First-principles data

Task: estimate the PBE result for CaCo2Ga3Al6 in P6/mmm.
Answer: formation energy from the elements -0.34 eV per atom

Task: estimate the r2SCAN+rVV10 result for TiHf3Se2Te6 in P3m1, #156 (remark: doubtful: it includes the strain energy of another functional's geometry).
Answer: formation energy from the elements -0.90 eV per atom

Task: estimate the SevenNet-l3i5 (machine-learned potential) result for the cadmium mercury zinc telluride CdHgZnTe3 in Imm2, #44.
Answer: formation energy from the elements -0.37 eV per atom

Task: estimate the PBE result for Hg3S2Se in P3m1.
Answer: formation energy from the elements -0.14 eV per atom

Q: What does PBEsol give for the tantalum titanium silicide TaTiSi in P3_212, #153?
A: The formation energy from the elements is -0.46 eV per atom.

Task: estimate the PBE result for In2GaPAs2 in Cm (remark: doubtful: it includes the strain energy of another functional's geometry).
Answer: formation energy from the elements -0.26 eV per atom

Q: What does PBEsol give for Zr2VCN2 in P3m1, #156 (remark: doubtful: it includes the strain energy of another functional's geometry)?
A: The formation energy from the elements is -1.36 eV per atom.

Task: estimate the r2SCAN result for Mg2SSe in F-43m.
Answer: formation energy from the elements -1.55 eV per atom